| formula | space group | system | theory | remark | static dielectric constant ε<sub>0</sub> | measured |
|---|---|---|---|---|---|---|
| orthorhombic Sc<sub>2</sub>S<sub>2</sub>Se | Immm | - | GGA-PBEsol | - | 20.8 | - |
| orthorhombic Rb<sub>2</sub>BeO<sub>2</sub> | Ibam | - | r²SCAN | - | 9.0 | - |
| orthorhombic TaNbAs<sub>2</sub>O<sub>10</sub> | Amm2 | - | r²SCAN | - | 13.8 | - |
| trigonal CaMg<sub>5</sub>Sb<sub>4</sub> | P-3m1 | - | GGA-PBEsol | doubtful | 22.1 | - |
| orthorhombic Be<sub>2</sub>PN<sub>3</sub> | Cmc2<sub>1</sub> | under 10 GPa pressure | GGA-PBEsol | - | 8.5 | - |
| TiO<sub>2</sub>(B) | C2/m | +1.5% axial strain along [001] at fixed cross-section | GGA-PBEsol | - | 32.6 | unstrained TiO2 (phase not stated): static permittivity = 90 (ceramic, 293 K) |
| tetragonal Sr<sub>2</sub>CaSbBr<sub>2</sub>Cl | P4/mmm | - | r²SCAN | - | 13.8 | - |
| RbBeAs | P-6m2 | - | GGA-PBEsol | doubtful | 10.1 | - |